* YTiSbO6 [P312]: r2SCAN meta-GGA elastic shear modulus 75 GPa, Young modulus 195 GPa
* KI [Fm-3m]: r2SCAN meta-GGA elastic shear modulus 7 GPa, Young modulus 17 GPa [experiment: shear modulus = 6.2 GPa (cubic), Young's modulus = 14 GPa]
* Co4Al5Si [C2/m]: r2SCAN meta-GGA elastic shear modulus 91 GPa, Young modulus 229 GPa
* chalcopyrite GaAlAs2: r²SCAN+rVV10 elastic shear modulus 46 GPa, Young modulus 115 GPa
* usovite (Ba2CaMgAl2F14): r2SCAN meta-GGA elastic shear modulus 35 GPa, Young modulus 90 GPa
* wurtzite InP [P63mc]: r²SCAN+rVV10 elastic shear modulus 33 GPa, Young modulus 86 GPa [experiment: InP (F-43m): shear modulus = 33 GPa, Young's modulus = 86 GPa]
* MoMnAs2 [Pmn21]: r2SCAN meta-GGA elastic shear modulus 81 GPa, Young modulus 199 GPa
* Ca3Co2O7 [Cmc21]: r2SCAN meta-GGA elastic shear modulus 70 GPa, Young modulus 184 GPa
* TmMgZn [P-62m]: r²SCAN+rVV10 elastic shear modulus 24.1 GPa, Young modulus 64.2 GPa
* Al4As3P [P-43m]: r²SCAN+rVV10 elastic shear modulus 46 GPa, Young modulus 116 GPa
* tetragonal LiMnO2 [I41/amd]: r2SCAN meta-GGA elastic shear modulus 72 GPa, Young modulus 178 GPa
* K2NaH2IO6·4H2O [P-1]: r2SCAN meta-GGA elastic shear modulus 12 GPa, Young modulus 33 GPa
* Ti4WBi2 [I4/mcm]: r2SCAN meta-GGA elastic shear modulus 47 GPa, Young modulus 117 GPa
* SrBeF4 [P21/c]: r²SCAN+rVV10 elastic shear modulus 26 GPa, Young modulus 69 GPa
* barium tetragermanate-type BaSi4O9 [P321]: r2SCAN meta-GGA elastic shear modulus 74 GPa, Young modulus 186 GPa
* YPt2In [P63/mmc]: r²SCAN+rVV10 elastic shear modulus 42 GPa, Young modulus 115 GPa
* Sc2Ti2O7 [C2/m]: r2SCAN meta-GGA elastic shear modulus 51.6 GPa, Young modulus 139 GPa
* alpha-PbO2-type GeO2: r2SCAN meta-GGA elastic shear modulus 148 GPa, Young modulus 375 GPa [experiment: GeO2 (amorphous, vitreous): Young's modulus = 45 GPa (77 K); GeO2 (rutile, P42/mnm): shear modulus = 150.9 GPa (293 K, Hill average of single-crystal elastic constants, ultrasonic pulse)]
* half-Heusler NbCoSb: r2SCAN meta-GGA elastic shear modulus 59 GPa, Young modulus 157 GPa
* CdAlSbTe [R3m]: r²SCAN+rVV10 elastic shear modulus 21 GPa, Young modulus 55 GPa
* TaVNi [Amm2]: r2SCAN meta-GGA elastic shear modulus 94 GPa, Young modulus 247 GPa
* RaGe [Cmcm]: r2SCAN meta-GGA elastic shear modulus 18 GPa, Young modulus 44 GPa
* K2NiH5 [P4/mmm]: r2SCAN meta-GGA elastic shear modulus 18 GPa, Young modulus 43 GPa
* CaRu2As2 [I4/mmm]: r²SCAN+rVV10 elastic shear modulus 62 GPa, Young modulus 157 GPa
* K2MnO4 [Pnma]: r²SCAN+U elastic shear modulus 14 GPa, Young modulus 36 GPa
* Sc5As4Te [P63/mmc]: r2SCAN meta-GGA elastic shear modulus 57 GPa, Young modulus 141 GPa
* Sr4Cu2O7 [P21/c]: r²SCAN+U elastic shear modulus 59 GPa, Young modulus 150 GPa
* Hf3TiC4 [Pm-3m]: r2SCAN meta-GGA elastic shear modulus 191 GPa, Young modulus 456 GPa
* SrLa3MgAlO8 [Amm2]: r2SCAN meta-GGA elastic shear modulus 90 GPa, Young modulus 225 GPa
* Ta4N5 [I4/m]: r2SCAN meta-GGA elastic shear modulus 183 GPa, Young modulus 460 GPa
* Y2SeS2 [Immm]: r2SCAN meta-GGA elastic shear modulus 28 GPa, Young modulus 72 GPa
* half-Heusler LiAlSi: r2SCAN meta-GGA elastic shear modulus 61 GPa, Young modulus 141 GPa